Task: estimate the DD-r2SCAN result for interstitial platinum (Pt_i) in quartz (SiO2) (P3221) (spin state with total moment 0 μB for defect charge 0 and 1 μB for defect charge -1) (remark: one charge is never the lowest (negative U); such values missed their lab check).
Answer: vertical optical ionization energy, electron to the conduction band, initial charge state -1 4.49 eV, Eem^vert (h⁺ capture, initial q = -1) 6.09 eV and vertical excitation energy from the VBM to the defect level, initial charge state 0 10.58 eV

Q: What does r2SCAN meta-GGA give for selenium substituting for oxygen (Se_O) in m-HfO2 (O site, CN = 4 (Hf), d_avg = 2.20 Å, M = 0 μB (q = +6), 1 μB (q = +5), metastable at q = +6) (remark: it has rearranged away from the named sites; one charge is never the lowest (negative U); an unsure charge correction; one charge would lose its carrier to a band; the host also self-traps holes; such energies were too low in their lab check)?
A: The vertical excitation energy from the VBM to the defect level, initial charge state +6 is 2.65 eV.